According to GGA-PBE, CsLiBeCl4 (Ama2) has a net magnetization of 0.0 Bohr magnetons per atom.